Computed values

With DFT (r2SCAN), we obtain for an In atom (bonded to 5 O; 3.97 Å from the defect) at an O vacancy holding one H (charge +1; as H on metal; the missing O was bonded to 2 Ga and 1 Zn; nearest metals Ga at 1.8 Å, Ga at 2.1 Å, Zn at 2.7 Å, In at 3.6 Å and In at 3.9 Å) in low-density amorphous InGaZnO4 (5.24 g/cm³) (remark: not checked against measurements; a learned potential made the glass; without the cell's charged background, about 0.2 eV higher per unit of positive charge; with the core hole its sign may differ) an In 1s binding energy shift in the initial-state approximation, relative to the In mean in the pristine film of 0.09 eV and an initial-state indium 1s core-electron binding energy minus that of the same atom without the defect of 0.04 eV.